HSE06 run on trigonal cesium hexafluorostannate (Cs2SnF6) in P-3m1 finished: V/N = 20.2 Å3/atom
r2SCAN run on orthorhombic HfZrB2 in Amm2 finished: V/N = 13.2 Å3/atom
r²SCAN+rVV10 run on trigonal Na2PbS2 in P-3m1 finished: V/N = 24.1 Å3/atom
HSE06 run on KTa(BO3)2 in R-3 finished: V/N = 12.8 Å3/atom